ordered Ba<sub>0.25</sub>Sr<sub>0.5</sub>Ca<sub>0.25</sub>Te (P2/m, monoclinic) was studied in r²SCAN, where its theoretical E<sub>g</sub> equals 2.0 eV.
kesterite-type Ag<sub>2</sub>ZnGeSe<sub>4</sub> was studied in MS2, where its theoretical E<sub>g</sub> equals 0.5 eV.
ZrSb<sub>2</sub> (P4/nmm, tetragonal) was studied in HSE, where its theoretical E<sub>g</sub> equals 0.0 eV.
Within HSE, ordered ZnSe<sub>0.5</sub>Te<sub>0.5</sub> (P-4m2, tetragonal) is found to have a theoretical E<sub>g</sub> of 2.0 eV. When ZnSe0.5Te0.5 (alloy, F-43m) is measured, the band gap is 2.12 eV.